DFT results

compound & space group & case & functional & remark & result \\
\hline
reaction Hf(CH3O)(MeCp)2(CH3)(g) + 1/2 Si2Cl6(g) → HfSi(s) + 2 cyclo[C(CH2)CHCHCHCH](g) + CO(g) + 1/2 H2(g) + CH4(g) + 3 HCl(g) & - & - & r2SCAN+rVV10//rev-vdW-DF2 & this method missed its lab check, putting depositions too far uphill & electronic reaction energy ΔE$_r$ 8.47 eV; Gibbs free energy change at 200 °C for gaseous reactants and products each at 1 bar 3.80 eV; Gibbs free energy change at 300 °C for gaseous reactants and products each at 1 bar 2.96 eV; Gibbs free energy change at 400 °C for gaseous reactants and products each at 1 bar 2.13 eV \\
NbN & P-6m2 & O migration by the interstitial mechanism, in the slowest direction, within the (001) plane & RPBE + harmonic transition-state theory on rescaled r2SCAN geometries and vibrations & not checked against measurements; a lower path may have been missed; most of the impurity would be trapped at vacancies, so a measured diffusivity would be lower & log10 of the diffusion coefficient in m²/s at 100 °C -55.7; log10 of the diffusion coefficient in m²/s at 400 °C -33.4; log10 of the diffusion coefficient in m²/s at 800 °C -23.0; activation energy for diffusion from the Arrhenius slope at 400 °C 3.71 eV; log₁₀[D₀/(m² s⁻¹)] at 400 °C -5.6 \\
V_O plus 2 N replacing 2 neighboring O, near the a-SiO$_2$/a-InGaZnO$_4$ heterointerface & - & distance from interface 1 into the amorphous SiO$_2$: 1.6 Å & HSE06 & one site in one model; this method missed its lab check & isotropic N-14 hyperfine coupling constant of the atom with the largest spin density, charge state +1 22.8 MHz \\
reaction Mo((CH3)3CN)2Cl2* + H* → Mo((CH3)3CN)2Cl* + HCl* on Mo(110) precovered with 11.4 H per nm² & - & surface cell area 1.75 nm² & harmonic transition-state theory on RPBE//rev-vdW-DF2 & only an estimate, as no saddle converged; may be too fast, as any rise to the separated fragments isn't counted & log10 of the forward rate constant in site⁻¹ s⁻¹ at 200 °C and unit coverages -12.6; log10 of the forward rate constant in site⁻¹ s⁻¹ at 300 °C and unit coverages -7.8; log10 of the forward rate constant in site⁻¹ s⁻¹ at 400 °C and unit coverages -4.4 \\
WO$_3$ (amorphous) & - & reaction W-O + HBr → W-Br + H-O of one molecule with one W-O bond, 2-bond average, typical sites & PBE0-D3(BJ) on r2SCAN+rVV10 geometries & barely checked against measurements; a learned potential made the glass; its cells are open ones, with large voids; probably about 0.2 eV too low, to judge by coupled cluster on molecules; the search is unsure in glasses with a metal; many such bonds gave no path; at some sites the attacked bond doesn't fully break & reaction barrier measured from the free molecule and the empty glass 0.52 eV \\
interstitial hydrogen close to the interface of SiO$_2$ with the (001) face of silicon (model 2) & - & 1.3 Å into the Si from interface 1, bonded to 2 Si at charge +1, bonded to 1 Si at charge -1 & r²SCAN & one site in one model; the same calculation in HSE06 missed its lab check & defect level (+1/0) above E$_V$ of silicon 0.29 eV; defect level (0/-1) above E$_V$ of silicon 0.63 eV \\
water attack facilitated by NH$_3$(aq) on the SiN_x model cluster Si(NH$_2$)(OH)$_2$-N(SiH$_3$)$_2$ with rupture of the Si–N bond & - & 3 added explicit waters, c(etchant) = 1 mol/L, along the associative path & LC-ωPBE-D3(BJ)/SMD//B3LYP-D4 & this method missed its lab check; ωB97M-V's Si-N barriers are far below those from measured etch rates & effective activation Gibbs energy at 25 °C (maximum rise above the lowest preceding minimum, reactants included) 61.2 kJ mol⁻¹; log10 k (Eyring, per bond, k in s⁻¹, 25 °C, 1 M etchant) 2.1 \\
amorphous indium zinc oxide with an atomic In:Zn ratio of 2:1 & - & O atom (bonded to 3 In and 1 Zn; 3.86 Å from the defect) at interstitial H (charge +1; as a hydroxyl; nearest metals Zn at 2.3 Å, In at 2.6 Å, In at 2.7 Å, In at 2.7 Å and In at 2.8 Å) & r²SCAN & not checked against measurements; a learned potential made the glass; the structure isn't a minimum in HSE06; without the cell's charged background, about 0.2 eV higher per unit of positive charge; with the core hole its sign may differ & initial-state O 1s binding energy relative to the average for oxygen in the defect-free film 0.37 eV; O 1s binding energy shift in the initial-state approximation, relative to the same atom without the defect 0.02 eV \\
Mg and Mo co-doped wurtzite GaN (12.5% and 4.17% of cation sites, respectively) & - & zero stress, one Ga$_{40}$Mg$_6$Mo$_2$N$_{48}$ SQS supercell, coherent switching path through the planar layered-hexagonal structure & r2SCAN+rVV10 & this method missed its lab check; real films switch at far lower fields & theoretical intrinsic coercivity from the steepest slope of the polarization-reversal path, forward 30.3 MV/cm; backward intrinsic coercive field (maximum-slope estimate from the switching path) 30.8 MV/cm \\
single Pt atom adsorbed on clean MgO(100) & - & - & HSE06+D3(BJ)//r2SCAN+rVV10 & the same calculation in r2SCAN+rVV10 missed its lab check on metal adatoms & E$_{ad}$, free-atom reference (negative for exothermic adsorption) -2.588 eV \\
bimolecular gas-phase exchange NbBr$_5$ + SiH$_2$I$_2$ → NbBr$_4$I + SiH$_2$BrI & - & - & ωB97M-V//ωB97X-D3(BJ) & not checked against measurements & activation enthalpy ΔH‡ at 298 K for the singlet pathway from isolated reactants 64.7 kJ mol⁻¹ \\
NH$_2$NH on Cp-precovered Ir(111) (1.9 Cp/nm²) & - & surface cell area 1.61 nm² & r2SCAN+rVV10//rev-vdW-DF2 & the same calculation in rev-vdW-DF2 missed its lab check on clean surfaces; the layer has a lower arrangement that the search missed; the clean surface's cell may differ in width & ΔΔE_ads vs. clean surface (positive = weaker binding) 0.47 eV \\
amorphous In-Ga-Zn oxide (In:Ga:Zn = 1:1:2) & - & O atom (bonded to 2 Ga and 1 Zn; 3.52 Å from the defect) at an O vacancy (charge +2; the missing O was bonded to 2 Ga and 1 Zn; nearest metals Zn at 2.6 Å, Ga at 2.9 Å, Ga at 3.0 Å, Zn at 3.1 Å and Zn at 3.2 Å) & LAK on r2SCAN geometries & such values missed their lab check; a learned potential made the glass; includes a lasting rearrangement of the glass & ¹⁷O C_Q 4.36 MHz \\
Al(CH$_3$CH(CH$_2$)CH$_3$)2Cl* → Al(CH$_3$CH(CH$_2$)CH$_3$)Cl* + CH$_3$CH(CH$_2$)CH$_3$* on the Al-terminated NiAl(100) surface & - & - & RPBE//rev-vdW-DF2 & - & activation energy from the adsorbed reactant 0.27 eV; apparent activation barrier, referenced to the gas-phase reactant -0.45 eV \\
amorphous In-Ga-Zn oxide (In:Ga:Zn = 1:2:1) & - & O atom (bonded to 1 In, 1 Ga and 1 Zn; 2.44 Å from the defect) at interstitial H (charge -1; as H on metal; nearest metals Ga at 1.6 Å, Ga at 1.8 Å, Ga at 2.8 Å, In at 3.0 Å and Ga at 3.2 Å) & r²SCAN & such values missed their lab check; a learned potential made the glass; usually not the lowest form at this charge & ¹⁷O C_Q 5.68 MHz; asymmetry parameter η of the electric field gradient tensor 0.41 \\
IrSi & Pnma & Re on Si's site & optB86b-vdW on r2SCAN geometries & not checked against measurements & solution energy of Re relative to bulk Re and bulk Si 2.96 eV \\